Relaxed structures from a DFT study of these cases:
- trimethylindium adsorbed on a full inhibitor layer of aniline (bound by aniline + OH* → C6H6N* + H2O; 4.2 per nm²) on amorphous HfO2 with 6.7 OH per nm²
- the reaction O-H* + InMe3 → O-InMe2* + CH4 (InMe3 = trimethylindium) at a full inhibitor layer of aniline (bound by aniline + OH* → C6H6N* + H2O; 4.2 per nm²) on amorphous HfO2 with 6.7 OH per nm²
- the reaction [C6H6N]* + InMe3 → Me* + [C6H6N]InMe2 (InMe3 = trimethylindium) at a full inhibitor layer of aniline (bound by aniline + OH* → C6H6N* + H2O; 4.2 per nm²) on amorphous HfO2 with 6.7 OH per nm²
- trimethylindium adsorbed on a full inhibitor layer of aniline (bound by aniline + OH* → C6H6N* + H2O; 4.2 per nm²), less one molecule per cell, on amorphous HfO2 with 6.7 OH per nm²
- the reaction O-H* + InMe3 → O-InMe2* + CH4 (InMe3 = trimethylindium) at a full inhibitor layer of aniline (bound by aniline + OH* → C6H6N* + H2O; 4.2 per nm²), less one molecule per cell, on amorphous HfO2 with 6.7 OH per nm²
- the reaction [C6H6N]* + InMe3 → Me* + [C6H6N]InMe2 (InMe3 = trimethylindium) at a full inhibitor layer of aniline (bound by aniline + OH* → C6H6N* + H2O; 4.2 per nm²), less one molecule per cell, on amorphous HfO2 with 6.7 OH per nm²

They can include metastable forms and reference structures, such as a clean host or a free molecule. Learned potentials proposed many of the starting structures, and made any amorphous part.

A slab (C27H43Hf28InN4O59), relaxed in r2SCAN+rVV10 with the first 49 atoms held:
162
Lattice="11.0452 0 0 -0.3012 10.8186 0 0 0 32.5" pbc="T T F"
H 3.936 6.808 6
O 4.147 7.473 6.655
H 0.503 1.544 7.021
H 2.618 3.776 7.005
O 1.034 0.885 7.479
O 1.971 3.436 7.627
H 6.892 8.544 7.691
O 1.544 9.102 7.869
O 9.528 8.735 8.066
Hf 3.057 7.979 8.209
H 4.377 10.627 8.22
O 2.018 6.307 8.3
O 4.565 9.685 8.312
O 6.901 8.257 8.61
Hf -0.088 9.996 8.559
O 10.165 4.413 8.75
Hf 2.333 1.742 8.914
O 4.261 1.958 8.916
Hf 1.026 4.792 8.981
H 6.879 6.044 8.958
O 9.872 0.572 9.287
O 6.962 5.309 9.578
O 7.571 2.533 9.751
Hf 8.725 8.243 9.782
O 1.72 0.124 9.932
Hf 5.617 9.168 10.042
O 1.548 3.061 10.13
Hf 8.717 4.309 10.109
O 3.958 7.954 10.117
Hf 5.618 2.347 10.356
O 9.403 6.454 10.389
O 10.53 9.066 10.431
O 5.564 0.263 10.567
Hf 8.797 1.012 10.78
O 7.66 9.826 10.836
O 0.983 5.385 10.872
O 5.046 4.194 10.951
O 6.887 7.56 10.973
O 9.74 2.813 11.216
Hf 6.206 5.764 11.69
O 1.466 8.172 11.661
Hf 0.733 10.249 11.7
Hf -0.152 6.857 11.828
Hf 0.517 3.438 11.92
O 7.726 4.499 11.956
O 4.279 2.079 12.061
O 6.846 1.814 12.203
Hf 3.387 7.977 12.179
O 5.192 9.052 12.168
O 9.96 0.189 12.266
O 0.998 1.493 12.351
O 4.182 6.127 12.353
Hf 5.153 0.297 12.649
O 10.282 5.038 12.59
O 2.789 10.189 12.551
Hf 4.044 3.954 12.82
O 9.397 8.11 12.8
Hf 7.371 8.691 12.76
O 2.07 4.03 13.141
O 6.756 6.886 13.479
O 6.703 10.46 13.512
Hf 7.48 3.153 13.567
O 5.811 4.34 13.619
O 0.435 9.917 13.724
O 0.383 6.866 13.909
Hf 10.775 1.073 13.988
O -0.051 3.157 14.201
O 2.991 8.104 14.247
O 8.85 1.758 14.312
O 4.459 0.03 14.563
Hf 10.245 5.151 14.576
Hf 10.147 8.616 14.742
O 3.871 2.808 14.766
O 8.293 4.717 14.813
Hf 2.228 10.083 14.772
O 6.487 1.899 14.947
O 7.916 8.744 14.898
H 5.732 4.952 14.975
O 1.576 1.229 15.076
Hf 1.878 3.354 15.093
Hf 7.89 0.159 15.179
O 3.196 5.215 15.169
Hf 7.488 6.667 15.387
Hf 1.898 6.816 15.379
O 9.612 10.535 15.374
O 9.5 6.837 15.613
O 0.757 5.023 15.824
O 0.948 8.631 15.84
Hf 4.837 1.503 15.913
O 5.837 5.398 15.902
H 7.67 3.367 16.566
O 6.501 0.154 16.718
N 3.101 10.685 16.851
Hf 4.175 4.9 16.961
O 2.654 3.41 17.104
H 3.836 10.008 17.066
O 2.952 6.675 17.188
H 0.891 0.716 17.258
N 6.909 7.358 17.32
H 9.306 8.537 17.396
H 6.239 10.391 17.493
N 5.247 2.919 17.628
C 7.676 3.284 17.642
H 6.03 6.982 17.66
H 9.778 3.674 17.793
H 2.268 2.943 17.858
H 2.722 7.104 18.024
C 2.839 0.312 18.066
C 1.527 0.803 18.131
C 8.57 8.968 18.064
C 7.297 8.374 18.153
H 4.556 2.679 18.342
C 6.479 3.043 18.32
C 8.863 3.464 18.343
H 0.747 8.928 18.396
H 0.672 7.171 18.628
H 9.907 10.483 18.751
C 8.928 10.035 18.88
N 4.559 5.402 18.969
C 0.819 8.128 19.131
C 6.425 8.884 19.145
C 3.619 0.375 19.232
H 1.969 4.9 19.231
H 4.329 10.798 19.209
C 1.058 1.414 19.291
H 0.043 1.8 19.309
H 5.532 5.298 19.255
H 5.448 8.418 19.266
H 1.807 8.157 19.602
C 6.51 2.979 19.72
C 8.884 3.41 19.732
C 8.056 10.524 19.851
H 8.606 6.282 19.993
C 6.808 9.923 19.983
C 2.41 5.4 20.088
C 3.776 5.732 20.064
H 5.584 2.81 20.263
H 9.803 3.583 20.278
C 3.137 0.967 20.391
C 1.861 1.52 20.422
C 7.697 3.166 20.414
H 8.645 0.535 20.483
In 10.373 8.296 20.713
H 6.12 10.271 20.746
C 8.805 6.801 20.931
H 0.572 5.407 21.181
C 1.621 5.688 21.192
C 4.313 6.364 21.202
H 5.371 6.613 21.212
H 3.767 1.007 21.272
H 1.494 2.007 21.317
H 7.891 7.3 21.26
H 7.691 3.135 21.498
H 9.072 6.058 21.687
H -0.21 10.752 21.872
C 2.162 6.322 22.306
C 3.516 6.652 22.299
C 10.604 9.774 22.293
H 9.692 9.847 22.887
H 0.382 9.489 22.951
H 1.548 6.537 23.172
H 3.959 7.134 23.163

A slab (C27H43Hf28InN4O59), relaxed in r2SCAN+rVV10 with the first 49 atoms held:
162
Lattice="11.0452 0 0 -0.3012 10.8186 0 0 0 32.5" pbc="T T F"
H 3.936 6.808 6
O 4.147 7.473 6.655
H 0.503 1.544 7.021
H 2.618 3.776 7.005
O 1.034 0.885 7.479
O 1.971 3.436 7.627
H 6.892 8.544 7.691
O 1.544 9.102 7.869
O 9.528 8.735 8.066
Hf 3.057 7.979 8.209
H 4.377 10.627 8.22
O 2.018 6.307 8.3
O 4.565 9.685 8.312
O 6.901 8.257 8.61
Hf -0.088 9.996 8.559
O 10.165 4.413 8.75
Hf 2.333 1.742 8.914
O 4.261 1.958 8.916
Hf 1.026 4.792 8.981
H 6.879 6.044 8.958
O 9.872 0.572 9.287
O 6.962 5.309 9.578
O 7.571 2.533 9.751
Hf 8.725 8.243 9.782
O 1.72 0.124 9.932
Hf 5.617 9.168 10.042
O 1.548 3.061 10.13
Hf 8.717 4.309 10.109
O 3.958 7.954 10.117
Hf 5.618 2.347 10.356
O 9.403 6.454 10.389
O 10.53 9.066 10.431
O 5.564 0.263 10.567
Hf 8.797 1.012 10.78
O 7.66 9.826 10.836
O 0.983 5.385 10.872
O 5.046 4.194 10.951
O 6.887 7.56 10.973
O 9.74 2.813 11.216
Hf 6.206 5.764 11.69
O 1.466 8.172 11.661
Hf 0.733 10.249 11.7
Hf -0.152 6.857 11.828
Hf 0.517 3.438 11.92
O 7.726 4.499 11.956
O 4.279 2.079 12.061
O 6.846 1.814 12.203
Hf 3.387 7.977 12.179
O 5.192 9.052 12.168
O 9.963 0.189 12.263
O 1 1.494 12.351
O 4.183 6.128 12.354
Hf 5.154 0.297 12.649
O 10.281 5.038 12.589
O 2.789 10.191 12.553
Hf 4.045 3.952 12.819
O 9.396 8.11 12.8
Hf 7.371 8.69 12.761
O 2.07 4.034 13.141
O 6.755 6.885 13.48
O 6.704 10.46 13.512
Hf 7.479 3.155 13.567
O 5.81 4.338 13.62
O 0.436 9.918 13.723
O 0.381 6.867 13.907
Hf 10.776 1.073 13.987
O -0.051 3.158 14.2
O 2.992 8.104 14.247
O 8.851 1.759 14.31
O 4.461 0.028 14.564
Hf 10.244 5.151 14.575
Hf 10.145 8.616 14.742
O 3.869 2.803 14.763
O 8.291 4.716 14.817
Hf 2.227 10.084 14.771
O 7.915 8.742 14.898
O 6.491 1.901 14.95
H 5.723 4.953 14.99
O 1.574 1.229 15.078
Hf 1.878 3.356 15.092
Hf 7.891 0.16 15.179
O 3.195 5.21 15.178
Hf 7.486 6.664 15.388
Hf 1.897 6.817 15.377
O 9.612 10.536 15.373
O 9.499 6.836 15.612
O 0.755 5.027 15.821
O 0.949 8.631 15.839
Hf 4.839 1.504 15.912
O 5.831 5.398 15.914
H 7.657 3.389 16.589
O 6.505 0.155 16.719
N 3.103 10.693 16.854
Hf 4.164 4.901 16.974
O 2.638 3.418 17.107
H 3.837 10.012 17.064
O 2.952 6.682 17.186
H 0.908 0.764 17.261
N 6.918 7.352 17.325
H 9.326 8.512 17.41
H 6.245 10.394 17.496
N 5.231 2.917 17.636
C 7.658 3.299 17.664
H 6.035 6.983 17.664
H 2.285 2.893 17.84
H 9.756 3.701 17.829
H 2.715 7.117 18.017
C 2.842 0.308 18.073
C 1.537 0.817 18.141
C 8.589 8.952 18.071
C 7.311 8.369 18.155
H 4.539 2.669 18.346
C 6.459 3.044 18.335
C 8.84 3.481 18.372
H 0.788 8.973 18.377
H 0.688 7.217 18.606
H 9.929 10.466 18.751
C 8.947 10.024 18.879
N 4.519 5.398 18.993
C 0.874 8.17 19.106
C 6.436 8.892 19.139
C 3.612 0.326 19.246
H 1.954 4.803 19.248
H 4.318 10.739 19.219
C 1.062 1.391 19.318
H 0.052 1.79 19.338
H 5.487 5.322 19.299
H 5.454 8.437 19.252
H 1.879 8.181 19.539
C 6.483 2.97 19.735
C 8.854 3.418 19.761
C 8.072 10.529 19.838
C 6.819 9.937 19.968
C 2.353 5.382 20.075
C 3.705 5.768 20.054
H 8.799 6.257 20.103
H 5.556 2.787 20.27
H 9.77 3.59 20.314
C 3.123 0.88 20.421
C 7.666 3.16 20.436
H 8.657 0.549 20.459
C 1.852 1.443 20.461
H 6.128 10.299 20.722
In 10.512 8.334 20.76
C 8.923 6.867 20.999
H 0.495 5.381 21.133
C 1.529 5.71 21.142
C 4.19 6.5 21.155
H 5.236 6.792 21.17
H 7.986 7.392 21.195
H 3.745 0.881 21.31
H 1.476 1.89 21.373
H 7.655 3.119 21.52
H 9.119 6.206 21.847
H 10.457 10.787 22.003
C 2.018 6.446 22.217
C 3.357 6.835 22.211
C -0.227 9.811 22.33
H 0.836 9.906 22.56
H 3.759 7.397 23.046
H 1.378 6.692 23.057
H 10.28 9.53 23.236

A slab (C24H34Hf28N4O59), relaxed in r2SCAN+rVV10 with the first 49 atoms held:
149
Lattice="11.0452 0 0 -0.3012 10.8186 0 0 0 30" pbc="T T F"
H 3.936 6.808 6
O 4.147 7.473 6.655
H 0.503 1.544 7.021
H 2.618 3.776 7.005
O 1.034 0.885 7.479
O 1.971 3.436 7.627
H 6.892 8.544 7.691
O 1.544 9.102 7.87
O 9.528 8.735 8.066
Hf 3.057 7.979 8.209
H 4.377 10.627 8.22
O 2.018 6.307 8.3
O 4.565 9.685 8.312
O 6.901 8.257 8.61
Hf -0.088 9.996 8.559
O 10.165 4.413 8.75
Hf 2.333 1.742 8.914
O 4.261 1.958 8.916
Hf 1.026 4.792 8.981
H 6.879 6.044 8.958
O 9.872 0.572 9.287
O 6.962 5.309 9.578
O 7.571 2.533 9.751
Hf 8.725 8.243 9.782
O 1.72 0.124 9.932
Hf 5.617 9.168 10.042
O 1.548 3.061 10.13
Hf 8.717 4.309 10.109
O 3.958 7.954 10.117
Hf 5.618 2.347 10.356
O 9.403 6.454 10.389
O 10.53 9.066 10.431
O 5.564 0.263 10.567
Hf 8.797 1.012 10.78
O 7.66 9.826 10.836
O 0.983 5.385 10.872
O 5.046 4.194 10.951
O 6.887 7.56 10.973
O 9.74 2.813 11.216
Hf 6.206 5.764 11.69
O 1.466 8.172 11.661
Hf 0.733 10.249 11.7
Hf -0.152 6.857 11.828
Hf 0.517 3.438 11.92
O 7.726 4.499 11.956
O 4.279 2.079 12.061
O 6.846 1.814 12.203
Hf 3.387 7.977 12.179
O 5.192 9.052 12.168
O 9.965 0.186 12.264
O 1 1.493 12.352
O 4.178 6.126 12.353
Hf 5.155 0.297 12.647
O 10.283 5.037 12.591
O 2.79 10.193 12.555
Hf 4.045 3.952 12.818
O 9.397 8.11 12.803
Hf 7.373 8.689 12.761
O 2.07 4.026 13.145
O 6.75 6.887 13.478
O 6.701 10.459 13.512
Hf 7.481 3.155 13.567
O 5.809 4.337 13.614
O 0.437 9.911 13.729
O 0.386 6.869 13.906
Hf 10.778 1.071 13.987
O -0.049 3.155 14.208
O 2.988 8.111 14.242
O 8.852 1.756 14.301
O 4.461 0.042 14.565
Hf 10.245 5.149 14.576
O 3.873 2.813 14.789
O 8.293 4.707 14.819
Hf 10.142 8.617 14.752
Hf 2.231 10.091 14.773
O 7.919 8.744 14.896
O 6.495 1.909 14.955
H 5.716 4.954 14.988
O 1.58 1.225 15.077
Hf 1.875 3.356 15.098
Hf 7.896 0.16 15.174
O 3.185 5.209 15.175
Hf 7.482 6.66 15.389
Hf 1.898 6.826 15.366
O 9.613 10.538 15.374
O 9.496 6.828 15.6
O 0.754 5.035 15.828
Hf 4.85 1.504 15.919
O 5.827 5.393 15.91
O 0.948 8.623 15.864
H 7.61 3.48 16.618
O 6.525 0.164 16.723
N 3.123 10.675 16.854
Hf 4.149 4.903 16.965
H 3.87 10.003 17.045
O 2.618 3.42 17.116
O 3.047 6.752 17.13
H 0.926 0.728 17.256
N 6.94 7.35 17.318
H 9.461 8.206 17.5
H 6.292 10.415 17.511
N 5.206 2.924 17.662
C 7.621 3.355 17.69
H 6.034 7.04 17.655
H 2.221 2.99 17.884
H 9.703 3.823 17.856
H 2.949 7.223 17.968
C 2.848 0.243 18.081
C 1.542 0.751 18.145
C 7.411 8.35 18.137
C 8.757 8.758 18.111
H 4.51 2.652 18.359
C 6.435 3.04 18.359
C 8.799 3.553 18.397
C 9.212 9.784 18.923
H 10.26 10.053 18.878
N 4.482 5.409 18.979
C 6.559 9.016 19.047
H 5.527 8.684 19.128
H 4.305 10.631 19.245
C 3.6 0.22 19.267
C 1.047 1.283 19.332
H 0.034 1.673 19.349
H 5.373 5.019 19.286
H 1.935 6.137 19.361
C 6.473 2.903 19.753
C 8.827 3.438 19.783
C 8.356 10.446 19.798
C 7.029 10.038 19.864
C 4.006 6.27 19.957
C 2.644 6.625 20.022
H 5.559 2.656 20.286
H 9.743 3.617 20.333
H 9.017 0.436 20.422
C 3.091 0.732 20.452
C 1.817 1.29 20.491
C 7.656 3.103 20.454
H 6.346 10.524 20.554
H 5.918 6.552 20.902
C 4.866 6.821 20.924
C 2.189 7.545 20.96
H 1.137 7.808 20.973
H 3.699 0.697 21.349
H 1.424 1.705 21.411
H 7.658 3.005 21.534
C 4.398 7.718 21.87
C 3.06 8.104 21.886
H 5.091 8.13 22.595
H 2.7 8.817 22.617

A slab (C27H43Hf28InN4O59), relaxed in r2SCAN+rVV10 with the first 49 atoms held:
162
Lattice="11.0452 0 0 -0.3012 10.8186 0 0 0 32.5" pbc="T T F"
H 3.936 6.808 6
O 4.147 7.473 6.655
H 0.503 1.544 7.021
H 2.618 3.776 7.005
O 1.034 0.885 7.479
O 1.971 3.436 7.627
H 6.892 8.544 7.691
O 1.544 9.102 7.869
O 9.528 8.735 8.066
Hf 3.057 7.979 8.209
H 4.377 10.627 8.22
O 2.018 6.307 8.3
O 4.565 9.685 8.312
O 6.901 8.257 8.61
Hf -0.088 9.996 8.559
O 10.165 4.413 8.75
Hf 2.333 1.742 8.914
O 4.261 1.958 8.916
Hf 1.026 4.792 8.981
H 6.879 6.044 8.958
O 9.872 0.572 9.287
O 6.962 5.309 9.578
O 7.571 2.533 9.751
Hf 8.725 8.243 9.782
O 1.72 0.124 9.932
Hf 5.617 9.168 10.042
O 1.548 3.061 10.13
Hf 8.717 4.309 10.109
O 3.958 7.954 10.117
Hf 5.618 2.347 10.356
O 9.403 6.454 10.389
O 10.53 9.066 10.431
O 5.564 0.263 10.567
Hf 8.797 1.012 10.78
O 7.66 9.826 10.836
O 0.983 5.385 10.872
O 5.046 4.194 10.951
O 6.887 7.56 10.973
O 9.74 2.813 11.216
Hf 6.206 5.764 11.69
O 1.466 8.172 11.661
Hf 0.733 10.249 11.7
Hf -0.152 6.857 11.828
Hf 0.517 3.438 11.92
O 7.726 4.499 11.956
O 4.279 2.079 12.061
O 6.846 1.814 12.203
Hf 3.387 7.977 12.179
O 5.192 9.052 12.168
O 9.976 0.183 12.251
O 4.173 6.122 12.343
O 1.005 1.491 12.355
O 2.792 10.187 12.546
Hf 5.155 0.297 12.637
O 10.264 5.03 12.563
Hf 4.038 3.971 12.811
O 9.394 8.102 12.797
Hf 7.366 8.689 12.768
O 2.075 3.983 13.155
O 6.734 6.882 13.477
O 6.688 10.459 13.527
Hf 7.466 3.141 13.582
O 5.796 4.315 13.617
O 0.436 9.907 13.72
O 0.389 6.845 13.895
Hf 10.784 1.071 13.98
O 8.857 1.737 14.25
O -0.047 3.16 14.215
O 3.007 8.13 14.251
O 4.44 0.104 14.538
Hf 10.203 5.126 14.533
Hf 10.133 8.61 14.746
O 8.277 4.678 14.843
Hf 2.232 10.104 14.757
O 7.913 8.737 14.887
O 6.546 1.926 15.035
O 3.892 2.845 14.962
H 5.707 4.913 15.031
O 1.601 1.209 15.093
Hf 1.902 3.32 15.144
O 3.162 5.265 15.104
Hf 7.918 0.157 15.178
Hf 1.891 6.851 15.349
O 9.619 10.529 15.345
Hf 7.455 6.635 15.391
O 9.473 6.806 15.563
O 0.935 8.633 15.849
O 0.669 5.079 15.857
O 5.806 5.347 15.945
Hf 4.906 1.437 15.986
H 9.455 2.772 16.749
O 6.572 0.143 16.754
H 3.966 9.748 16.778
N 3.264 10.492 16.818
H 10.893 1.726 16.863
Hf 4.049 4.824 16.947
O 2.359 3.638 17.159
O 2.794 6.582 17.229
N 7.016 7.354 17.323
C 10.293 2.471 17.386
H 9.539 8.26 17.352
H 6.332 10.4 17.548
H 7.324 3.589 17.614
H 6.108 7.066 17.682
H 1.804 1.39 17.761
N 4.799 2.748 17.776
In 0.397 4.243 17.892
H 2.76 7.098 18.041
C 8.859 8.804 17.996
C 7.529 8.359 18.116
C 2.692 10.465 18.104
H 3.899 2.503 18.194
H 9.882 1.999 18.278
C 2.089 0.642 18.487
C 7.041 3.256 18.61
H 10.378 10.154 18.632
N 4.863 5.583 18.742
C 5.756 2.751 18.821
H 5.869 5.421 18.753
H 3.753 8.719 18.776
C 9.345 9.852 18.762
H 9.953 6.188 18.921
H 0.582 6.771 18.941
C 3.038 9.491 19.049
C -0.058 5.916 19.149
C 6.735 8.998 19.093
H 5.728 8.634 19.267
H 8.894 3.832 19.516
C 7.916 3.393 19.681
H 2.39 5.422 19.688
C 8.535 10.495 19.692
C 1.579 0.677 19.778
C 7.23 10.044 19.863
C 4.455 5.923 20.017
H 0.878 1.46 20.051
C 5.396 2.327 20.104
H 0.005 5.666 20.207
H 9.213 0.499 20.287
H 4.401 1.922 20.27
C 2.523 9.526 20.339
C 3.109 5.806 20.402
H 6.583 10.512 20.597
H 6.417 6.466 20.718
H 8.8 7.652 20.735
C 1.641 10.534 20.715
C 7.548 2.995 20.96
C 5.37 6.376 20.987
H 2.82 8.762 21.048
C 6.285 2.45 21.162
C 2.697 6.129 21.688
H 8.785 6.18 21.739
C 8.949 7.258 21.738
H 1.238 10.563 21.719
H 8.233 3.117 21.791
H 1.651 6.023 21.953
H 9.968 7.473 22.058
H 5.979 2.134 22.152
C 4.952 6.69 22.269
H 8.246 7.733 22.42
C 3.612 6.574 22.635
H 5.684 7.027 22.994
H 3.291 6.821 23.639

A slab (C26H39Hf28InN4O59), relaxed in r2SCAN+rVV10 with the first 49 atoms held:
157
Lattice="11.0452 0 0 -0.3012 10.8186 0 0 0 32.5" pbc="T T F"
H 3.936 6.808 6
O 4.147 7.473 6.655
H 0.503 1.544 7.021
H 2.618 3.776 7.005
O 1.034 0.885 7.479
O 1.971 3.436 7.627
H 6.892 8.544 7.691
O 1.544 9.102 7.869
O 9.528 8.735 8.066
Hf 3.057 7.979 8.209
H 4.377 10.627 8.22
O 2.018 6.307 8.3
O 4.565 9.685 8.312
O 6.901 8.257 8.61
Hf -0.088 9.996 8.559
O 10.165 4.413 8.75
Hf 2.333 1.742 8.914
O 4.261 1.958 8.916
Hf 1.026 4.792 8.981
H 6.879 6.044 8.958
O 9.872 0.572 9.287
O 6.962 5.309 9.578
O 7.571 2.533 9.751
Hf 8.725 8.243 9.782
O 1.72 0.124 9.932
Hf 5.617 9.168 10.042
O 1.548 3.061 10.13
Hf 8.717 4.309 10.109
O 3.958 7.954 10.117
Hf 5.618 2.347 10.356
O 9.403 6.454 10.389
O 10.53 9.066 10.431
O 5.564 0.263 10.567
Hf 8.797 1.012 10.78
O 7.66 9.826 10.836
O 0.983 5.385 10.872
O 5.046 4.194 10.951
O 6.887 7.56 10.973
O 9.74 2.813 11.216
Hf 6.206 5.764 11.69
O 1.466 8.172 11.661
Hf 0.733 10.249 11.7
Hf -0.152 6.857 11.828
Hf 0.517 3.438 11.92
O 7.726 4.499 11.956
O 4.279 2.079 12.061
O 6.846 1.814 12.203
Hf 3.387 7.977 12.179
O 5.192 9.052 12.168
O 9.977 0.183 12.251
O 4.173 6.123 12.344
O 1.005 1.492 12.355
O 2.791 10.187 12.546
Hf 5.157 0.297 12.636
O 10.264 5.03 12.563
Hf 4.038 3.97 12.813
O 9.395 8.102 12.798
Hf 7.367 8.689 12.767
O 2.074 3.986 13.157
O 6.735 6.882 13.477
O 6.69 10.459 13.525
Hf 7.467 3.142 13.581
O 5.797 4.316 13.617
O 0.436 9.907 13.72
O 0.392 6.843 13.895
Hf 10.784 1.071 13.98
O 8.857 1.739 14.249
O -0.046 3.16 14.216
O 3.007 8.13 14.251
O 4.442 0.101 14.537
Hf 10.204 5.125 14.533
Hf 10.134 8.611 14.748
O 8.278 4.677 14.843
Hf 2.233 10.103 14.755
O 7.913 8.738 14.887
O 6.545 1.926 15.032
O 3.89 2.842 14.953
H 5.706 4.917 15.031
O 1.602 1.209 15.093
Hf 1.903 3.319 15.145
O 3.163 5.266 15.108
Hf 7.918 0.157 15.176
O 9.619 10.53 15.345
Hf 7.456 6.636 15.391
Hf 1.892 6.85 15.35
O 9.472 6.805 15.559
O 0.667 5.081 15.862
O 5.805 5.35 15.945
O 0.934 8.632 15.85
Hf 4.905 1.438 15.981
O 6.575 0.144 16.753
H 10.911 1.735 16.847
H 9.461 2.766 16.752
H 3.972 9.75 16.769
N 3.268 10.491 16.814
Hf 4.051 4.828 16.951
O 2.361 3.64 17.16
O 2.791 6.581 17.235
N 7.025 7.362 17.323
H 9.566 8.211 17.346
C 10.305 2.469 17.381
H 6.343 10.405 17.55
H 7.329 3.558 17.611
H 6.112 7.091 17.684
H 1.81 1.385 17.771
N 4.794 2.749 17.772
In 0.399 4.245 17.896
H 2.759 7.103 18.044
C 8.9 8.772 17.991
C 7.561 8.359 18.113
C 2.708 10.464 18.104
H 3.893 2.506 18.187
H 9.907 1.981 18.27
C 2.105 0.638 18.495
C 7.042 3.226 18.606
H 10.453 10.086 18.621
H 5.887 5.433 18.737
N 4.88 5.584 18.74
C 5.75 2.739 18.817
H 3.779 8.72 18.766
C 9.414 9.807 18.756
H 9.958 6.163 18.991
H 0.583 6.757 18.987
C 3.066 9.492 19.046
C 6.783 9.018 19.09
C -0.048 5.894 19.192
H 5.767 8.681 19.265
H 8.907 3.763 19.51
C 7.922 3.342 19.675
H 2.423 5.404 19.717
C 8.621 10.47 19.687
C 1.61 0.674 19.792
C 7.305 10.051 19.86
C 4.484 5.933 20.016
H 0.91 1.456 20.071
C 5.386 2.315 20.099
H 0.044 5.62 20.242
H 9.321 0.465 20.281
H 4.385 1.925 20.265
C 2.566 9.528 20.342
C 3.145 5.806 20.419
H 6.67 10.537 20.591
H 6.449 6.502 20.688
C 1.685 10.534 20.726
C 7.549 2.945 20.954
C 5.406 6.405 20.971
H 2.873 8.766 21.049
C 6.278 2.42 21.155
C 2.744 6.14 21.704
H 1.294 10.564 21.735
H 8.238 3.052 21.783
H 1.703 6.026 21.984
H 5.969 2.105 22.145
C 4.999 6.733 22.253
C 3.664 6.609 22.635
H 5.734 7.091 22.965
H 3.351 6.866 23.639

A slab (C24H34Hf28N4O59), relaxed in r2SCAN+rVV10 with the first 49 atoms held:
149
Lattice="11.0452 0 0 -0.3012 10.8186 0 0 0 30" pbc="T T F"
H 3.936 6.808 6
O 4.147 7.473 6.655
H 0.503 1.544 7.021
H 2.618 3.776 7.005
O 1.034 0.885 7.479
O 1.971 3.436 7.627
H 6.892 8.544 7.691
O 1.544 9.102 7.87
O 9.528 8.735 8.066
Hf 3.057 7.979 8.209
H 4.377 10.627 8.22
O 2.018 6.307 8.3
O 4.565 9.685 8.312
O 6.901 8.257 8.61
Hf -0.088 9.996 8.559
O 10.165 4.413 8.75
Hf 2.333 1.742 8.914
O 4.261 1.958 8.916
Hf 1.026 4.792 8.981
H 6.879 6.044 8.958
O 9.872 0.572 9.287
O 6.962 5.309 9.578
O 7.571 2.533 9.751
Hf 8.725 8.243 9.782
O 1.72 0.124 9.932
Hf 5.617 9.168 10.042
O 1.548 3.061 10.13
Hf 8.717 4.309 10.109
O 3.958 7.954 10.117
Hf 5.618 2.347 10.356
O 9.403 6.454 10.389
O 10.53 9.066 10.431
O 5.564 0.263 10.567
Hf 8.797 1.012 10.78
O 7.66 9.826 10.836
O 0.983 5.385 10.872
O 5.046 4.194 10.951
O 6.887 7.56 10.973
O 9.74 2.813 11.216
Hf 6.206 5.764 11.69
O 1.466 8.172 11.661
Hf 0.733 10.249 11.7
Hf -0.152 6.857 11.828
Hf 0.517 3.438 11.92
O 7.726 4.499 11.956
O 4.279 2.079 12.061
O 6.846 1.814 12.203
Hf 3.387 7.977 12.179
O 5.192 9.052 12.168
O 9.965 0.186 12.263
O 1 1.493 12.352
O 4.178 6.127 12.354
Hf 5.154 0.297 12.647
O 10.283 5.037 12.591
O 2.79 10.193 12.554
Hf 4.044 3.953 12.819
O 9.397 8.11 12.802
Hf 7.373 8.69 12.761
O 2.07 4.027 13.144
O 6.75 6.887 13.478
O 6.701 10.459 13.512
Hf 7.48 3.155 13.567
O 5.809 4.338 13.613
O 0.437 9.911 13.729
O 0.385 6.869 13.906
Hf 10.778 1.071 13.987
O -0.049 3.155 14.208
O 2.988 8.111 14.241
O 8.853 1.756 14.3
O 4.461 0.041 14.565
Hf 10.244 5.149 14.576
O 3.872 2.811 14.787
O 8.293 4.706 14.82
Hf 10.142 8.617 14.752
Hf 2.231 10.091 14.773
O 7.92 8.745 14.895
O 6.495 1.91 14.955
H 5.715 4.953 14.988
O 1.58 1.225 15.077
Hf 1.875 3.356 15.099
Hf 7.896 0.16 15.175
O 3.184 5.208 15.175
Hf 7.481 6.659 15.388
Hf 1.899 6.826 15.366
O 9.614 10.539 15.374
O 9.495 6.828 15.6
O 0.754 5.036 15.828
Hf 4.85 1.504 15.919
O 5.827 5.393 15.909
O 0.948 8.623 15.863
H 7.613 3.484 16.622
O 6.525 0.166 16.724
N 3.122 10.677 16.853
Hf 4.15 4.904 16.967
H 3.868 10.006 17.048
O 2.618 3.421 17.116
O 3.048 6.755 17.127
H 0.916 0.711 17.252
N 6.934 7.353 17.315
H 9.454 8.207 17.5
H 6.293 10.417 17.512
N 5.206 2.927 17.66
C 7.622 3.354 17.694
H 6.028 7.043 17.651
H 2.217 2.997 17.885
H 9.705 3.817 17.867
H 2.945 7.222 17.968
C 2.844 0.249 18.079
C 1.534 0.746 18.141
C 7.404 8.352 18.136
C 8.75 8.759 18.112
H 4.509 2.654 18.356
C 6.434 3.04 18.36
C 8.799 3.547 18.404
C 9.206 9.783 18.926
H 10.254 10.051 18.884
N 4.473 5.41 18.982
C 6.551 9.017 19.046
H 5.52 8.685 19.126
H 4.306 10.659 19.244
C 3.598 0.24 19.264
C 1.036 1.284 19.324
H 0.02 1.666 19.339
H 5.364 5.025 19.297
H 1.918 6.107 19.345
C 6.469 2.899 19.754
C 8.823 3.428 19.79
C 8.35 10.443 19.803
C 7.022 10.036 19.866
C 3.983 6.271 19.954
C 2.616 6.609 20.008
H 5.553 2.652 20.284
H 9.739 3.603 20.343
H 9.011 0.431 20.429
C 3.085 0.756 20.446
C 1.807 1.305 20.482
C 7.651 3.095 20.458
H 6.339 10.52 20.558
H 5.884 6.583 20.908
C 4.829 6.839 20.922
C 2.142 7.527 20.938
H 1.086 7.776 20.944
H 3.694 0.732 21.343
H 1.412 1.722 21.4
H 7.649 2.993 21.537
C 4.343 7.735 21.86
C 2.999 8.103 21.866
H 5.025 8.159 22.588
H 2.625 8.815 22.591
